Simulation summary

| Crystal | Symmetry | Theory | Volume per atom [Å³/atom] |
|---|---|---|---|
| cubic ordered Zn₀.₂₅Cd₀.₇₅Te | P-43m | Stillinger-Weber (force field) | 32.5 |
| ScPt5Si | P4/mmm | DFT (PBEsol) | 15.4 |